Computed values

compound & space group & system & method & remark & result \\
\hline
the reaction CNH2* → CNH* + H* on Ni(111) & - & - & r2SCAN+rVV10//rev-vdW-DF2 & the same calculation in rev-vdW-DF2 missed its lab check & E$_a$ from the adsorbed reactant 1.32 eV \\
gas-phase dissociation tBu-dad → (CH3)3CNCHCHNC(CH2)(CH3)2 + H & - & parent molecule: 1,4-di-tert-butyl-1,4-diazabutadiene & B2GP-PLYP-D3(BJ)//ωB97X-D3(BJ) & not checked against measurements & 0 K bond dissociation energy 4.25 eV \\
BuOH adsorbed on hydroxylated monoclinic ZrO2(-111), with 4.5 bridging OH per nm² & - & coverage 0.75 per nm², intact & r2SCAN+rVV10 & a bond of the surface opens & net Bader charge of the adsorbate -0.01 e; E$_{vac}$(after adsorption) − E$_{vac}$(before adsorption) -0.31 eV \\
2×1-reconstructed Si(100) slab with both atoms of every dimer singly H-terminated & - & surface Si atom (bonded to H and 2 Si, and to O of the adsorbate; 0.1 Å above the adsorbate-free surface's top heavy atom) beside reacted SO2 (inserted into a surface Si-Si bond), adsorption density 0.85 nm⁻² & r2SCAN on r2SCAN+rVV10 geometries & other products may be lower & Bader charge on Si in the ground state 1.39 e; QTAIM charge of Si in the presence of the core hole, including the hole's charge 0.44 e \\
Cu & Fm-3m & Ru-N pair (Ru on Cu's site and interstitial N), 108-site supercell, 4.08 Å apart, sharing 1 host neighbour, N beside 6 Cu & RPBE on rescaled r2SCAN geometries & not checked against measurements; may not be converged with the k-mesh & pair binding energy (positive when binding is favorable) 0.026 eV \\
O vacancy that has trapped two H in amorphous In–Ga–Zn oxide of composition In:Ga:Zn = 2:3:1 & - & - & hybrid DFT (HSE06) & a learned potential made the glass; not checked against measurements; in r2SCAN it would probably ionise first at some sites & lowest single-hop barrier, standard deviation over sites (q = 0, H moves among the metals) 0.51 eV \\
adsorbate-free CoSi$_2$(111) cut to expose an intact Si-Co-Si sandwich layer & - & surface Co atom (bonded to 7 Si, and to N of the adsorbate; 0.5 Å below the adsorbate-free surface's top heavy atom) beside intact adsorbed NH2, adsorption density 0.91 nm⁻² & RPBE ΔSCF on r2SCAN+rVV10 geometries & its lab check passed, but had no case like this; its calibration, in a metal, may not carry over & Co 2p3/2 core-electron binding energy (CEBE) from E$_F$ on a scale anchored to one measured line 778.40 eV \\
HfO$_2$ on (001)-oriented Si & - & Si atom (bonded to 1 Cl at 2.08 Å and 3 Si at 2.35 to 2.40 Å; bonded to the added Cl; 0.7 Å into the Si from the interface) at a Si dangling bond (backed by three Si) with added Cl (charge 0; 0.3 Å into the amorphous HfO2 from the interface) in a stack & hybrid DFT (HSE06) & one small model of the interface & silicon partial atomic charge (IAO scheme, ground state) 0.23 e \\
gas-phase dissociative ionization e⁻ + Ru(allyl)Br(CO)3 → Ru(allyl)(CO)3⁺ + Br + 2 e⁻ & - & - & B2GP-PLYP-D3(BJ)//ωB97X-D3(BJ) & not checked against measurements & thermodynamic energy threshold E$_{thr}$ at 0 K 9.88 eV \\
tetragonal titanium aluminide & P4/mmm & unsupported Ø 0.45 nm nanowire with [001] axial orientation, made, indices of the four-atom cell, 4 atoms per repeat, as Al2Ti2 & DFT (r2SCAN) & magnetic here, unlike the bulk, perhaps spuriously & DOS at E$_F$ 0.420 states/(eV atom) \\
gas-phase reaction NbHF4 → NbF3 + HF & - & - & transition-state theory on CCSD(T)//PBE0-D3(BJ) & not checked against measurements; the products need a change of spin & log10 of the high-pressure-limit rate constant in s⁻¹ at 200 °C -10.9; log10 of the high-pressure-limit rate constant in s⁻¹ at 300 °C -6.5; log10 of the high-pressure-limit rate constant in s⁻¹ at 400 °C -3.5 \\
Y,Nb-codoped polar orthorhombic HfO$_2$ (Pca2₁) with 12.5% Y and 12.5% Nb on the cation sites & - & 0 GPa, one Hf$_{24}$Y$_4$Nb$_4$O$_{64}$ quasirandom supercell, lowest of the unconstrained ferroelectric switching paths found, 32 formula units & r2SCAN+rVV10 & not checked against measurements & switching barrier E$_b$ 35.9 meV per formula unit \\
hydroxylated monoclinic HfO2(001), with 7.6 bridging OH per nm² & - & band of the skeletal bend at Hf bonded to three Cl and three O (mixed with the bend of OH bonded to three Hf; antisymmetric Hf-O stretch of O bonded to three Hf; one mode per cell) at the reacting site after the step O-H* + HfCl4 → O-HfCl3* + HCl, 1.1 nm² cell & DFT-PBEsol & not checked against measurements; the product may have lower forms; less sure, as it couples to atoms that were held & IR intensity per cell with the field normal to the surface 4.3 km/mol \\
polar dissociation of an isolated Ni(CO)(N$_2$) molecule to Ni(CO)⁻ and N$_2$⁺ by electron impact & - & - & ωB97M-V//ωB97X-D3(BJ) & not checked against measurements; unsure, as CCSD(T) disagrees & thermodynamic energy threshold E$_{thr}$ at 0 K 16.60 eV \\
elementary step Rh(PF$_3$)$_2$* + * → Rh(PF$_3$)* + PF$_3$* on Rh(111) & - & - & r2SCAN+rVV10//rev-vdW-DF2 & this method puts whole depositions too far uphill; the slab's lower magnetic state isn't used & reaction energy with each species adsorbed separately -0.13 eV \\
bare Ru(0001) & - & C atom (bonded to 2 H, O and C) of intact adsorbed EtOH, coverage 0.99 per nm² & r2SCAN on r2SCAN+rVV10 geometries & - & Bader charge on C in the ground state 0.41 e; QTAIM charge of C in the presence of the core hole, including the hole's charge -0.62 e; extra electrons in the adsorbate's Bader volumes with the core hole relative to the ground state (overestimate of charge transfer) 0.42 \\
the gas-phase silylation SiHCl3 + SiHCl3 → SiHCl2SiCl3 + HCl & - & - & transition-state theory with Eckart tunneling on r2SCAN-D4//ωB97X-D3(BJ) & not checked against measurements & log10 k at 100 °C (high-pressure limit, k in cm³ molecule⁻¹ s⁻¹) -49.6; log10 k at 200 °C (high-pressure limit, k in cm³ molecule⁻¹ s⁻¹) -42.2; log10 k at 300 °C (high-pressure limit, k in cm³ molecule⁻¹ s⁻¹) -37.3; log10 k at 400 °C (high-pressure limit, k in cm³ molecule⁻¹ s⁻¹) -33.9 \\
a Si dangling bond (backed by three N) near the interface of Si3N4 on the polar faces of GaN & - & 5.1 Å into the amorphous Si3N4 from interface 2, the N face, (000-1), of GaN against Si3N4, total charge 0, reaction: Si• + HF → Si-F + H & RPBE & one path at one site in one model; the start was held apart, and is no minimum; a higher saddle may be missing; more than one step, with one saddle converged; the path dips below its start; not checked against measurements & activation barrier in the forward direction 0.38 eV \\
sulfur-doped InP (F-43m) with a dopant concentration of 7.3×10²⁰ atoms/cm³ (3.7% of the phosphorus replaced) & - & periodic impurity array (q = 0), undoped r2SCAN+rVV10 latt. params., w/o SOC & LAK on r2SCAN geometries & not checked against measurements & shift with doping of the lowest-lying state of the split conduction band minimum (CBM) -0.164 eV; spectral weight of the lowest CBM-derived level 89 %; doping-induced shift of the second-lowest level of the split conduction band edge 0.461 eV; unfolded spectral weight of the second-lowest component of the split conduction band minimum 10 % \\
hydroxylated α-quartz SiO$_2$(0001) (9.7 geminal silanols/nm²) & - & etch step (*O)SiF3 + H2S(g) → *OH + SiF3(SH)(g) (H2S breaking the last Si-O back bond; once the site has reacted with 1 HF), cell area 1.44 nm² & r2SCAN+rVV10 & - & change in supercell dipole along the outward surface normal, from the pre-reaction surface to the post-reaction surface free of gaseous products 0.04 e Å \\
organosilicate glass (SiCOH) with one methyl group to three Si (modelled as Si30C10O55H30) & - & reaction Si-O + H2O → Si-OH + H-O of one molecule with one Si-O bond, at one 1.6 Å bond picked as typical, with the attacked Si bonded to 4 O, and the leaving O to 2 Si at an angle of 164° to the bond & PBE0-D3(BJ) on r2SCAN+rVV10 geometries & barely checked against measurements; the glass is a bond-switching model; probably about 0.2 eV too low, to judge by coupled cluster on molecules; a higher saddle may lie on the way & transition-state energy relative to the gas-phase molecule and pristine glass 1.65 eV; energy barrier relative to the most stable pre-reaction complex at the bond 1.95 eV \\
ligand-exchange equilibrium [Co(H$_2$O)$_6$]²⁺ + C$_4$H$_{13}$N$_3$ ⇌ [Co(C$_4$H$_{13}$N$_3$)(H$_2$O)$_3$]²⁺ + 3 H$_2$O in water & - & ligand, in any protonation state: diethylenetriamine & ωB97M-V/SMD//B3LYP-D4 with 12 explicit outer waters & this method missed its lab check; the method's mean absolute error on like measurements is 1.8 log units & log₁₀ K$_{bind}$ (25 °C) 13.6; standard reaction Gibbs energy at 25 °C -77.5 kJ/mol \\
gaseous GeMe3(OH) & - & name: hydroxytrimethylgermane & ωB97X-D3(BJ) & - & ∠(C–Ge–O)_max 109 degrees \\
antipolar orthorhombic (Pbca) ZrO$_2$ with Sn on 3.12% of cation sites and uncompensated O vacancies on 1.56% of O sites & - & σ = 0, single SQS configuration, Zr$_{31}$SnO$_{63}$ & DFT (r2SCAN) & not checked against measurements & short lattice constant of the pseudocubic cell 5.036 Å; second-longest pseudocubic lattice parameter 5.111 Å; longest pseudocubic axis 5.278 Å \\
clean molybdenum (110) surface & - & reaction tBuCOOH → C5H9O2* + H* (by C-H scission; tBuCOOH = pivalic acid), 10 Pa gas pressure, 1.12 nm² cell & transition-state theory on optB88-vdW//r2SCAN+rVV10 & r2SCAN+rVV10 missed its lab check on sticking probabilities; with estimated vibrations & base-10 logarithm of the unimolecular rate constant from the adsorbed state in s⁻¹ at 250 °C 5.2 \\
clean hexagonal La$_2$O$_3$(0001) surface & - & reaction La* + MoF6(g) → [1 Mo in La's place, with 3 F adsorbed]* + LaF3(g) at a top La atom (originally bonded to 6 O), 1.20 nm² supercell & ωB97M-V//r2SCAN+rVV10 & not checked against measurements & reaction energy of the conversion -4.73 eV \\
CHCCHC adsorbed on the Co(0001) surface & - & - & rev-vdW-DF2 & this method missed its lab check & formation energy ΔE$_f$ with respect to gaseous CH$_4$ and H$_2$ 4.60 eV \\
cubic iridium & Fm-3m & substitutional Ti solute on the Ir site at a coherent (111) twin boundary & DFT (r2SCAN) & not checked against measurements; the reference site may not be converged & segregation energy at the site closest to the fault plane (negative = bound) -0.114 eV; E$_{seg}$ at the most stable site near the fault, negative for binding -0.168 eV \\
InGaZnO$_4$ (amorphous, quench rate = 270 K/ps) & - & In atom (neighbours O at 2.02, 2.03, 2.04 and 2.06 Å; nearest metal In at 3.14 Å; 2.27 Å from the defect) at an O vacancy (charge +2; the missing O was bonded to 2 In, 1 Ga and 1 Zn; nearest metals In at 2.3 Å, Zn at 2.5 Å, In at 3.0 Å, Ga at 3.3 Å and Ga at 3.4 Å) & HSE06 on r2SCAN geometries & such values missed their lab check, which had only other elements; a learned potential made the glass; includes a lasting rearrangement of the glass; the sign means little, as η is near 1 & ¹¹⁵In nuclear quadrupole coupling constant (C_Q) 328 MHz; asymmetry η$_Q$ of the quadrupole coupling tensor 0.92 \\
the reaction AlH2(hfac)* → AlH(hfac)* + H* on Al-terminated θ-CuAl2(001) & - & hfac: hexafluoroacetylacetonate & optB88-vdW//rev-vdW-DF2 & this method puts whole depositions too far uphill & reaction energy with each species adsorbed separately 0.01 eV \\
Os2Al3 & I4/mmm & Al on Os's site paired with one Os vacancy & RPBE & not checked against measurements; uses lower magnetic states in which it wasn't relaxed & binding energy of the complex (Os vacancy and Al on Os's site, positive = bound) 0.29 eV \\
orthorhombic lutetium monosilicide & Cmcm & interstitial Lu (Lu$_{i}$) & RPBE + transition-state theory with r2SCAN vibrations & the same calculation in r2SCAN missed its lab check on diffusion in compounds; its lowest form is Lu on Si's site plus Si interstitial & log10(D$_{defect}$,c / cm² s⁻¹) at 300 °C -15.8 \\